Simulation summary

Task: estimate the HSE06 hybrid DFT result for Lu2C (R-3m).
Answer: θD^el 274.9 K

Task: estimate the PET-OMAD-S (machine-learned potential) result for Ga4NP2As (Pm).
Answer: θD^el 393.9 K

Q: What does DFT (PBEsol) give for Cs2CaCu2S4 (C2/m)?
A: The θD^el is 233.5 K.

Q: What does DFT (PBEsol) give for Cs4MgCdSi2 (#12)?
A: The θD^el is 120.6 K.

Q: What does r2SCAN meta-GGA give for Sr4SiGe3 (Cm)?
A: The θD^el is 290.5 K.

Q: What does DFT (PBEsol) give for Ta3Co4Ge4 (Immm)?
A: The θD^el is 407.6 K.

Q: What does PET-OMAD-S (machine-learned potential) give for AuCu2Al (#11)?
A: The θD^el is 237.4 K.

Q: What does HSE06 hybrid DFT give for Au2PbGa2 (P63/mmc) (remark: doubtful)?
A: The θD^el is 156.7 K.

Q: What does DFT (PBEsol) give for In2Se3S2 (Cm)?
A: The θD^el is 205.1 K.

Q: What does r2SCAN meta-GGA give for Ba2SrPbS4 (P2/m) (on the lattice of Ba2SrCaS4)?
A: The θD^el is 262.5 K.

Q: What does DFT (PBEsol) give for SrHOI (C2/m) (on the lattice of SrHOBr)?
A: The θD^el is 166.3 K.

Task: estimate the r2SCAN meta-GGA result for Ba3Mg2Cu2Sb4 (#164).
Answer: θD^el 250.7 K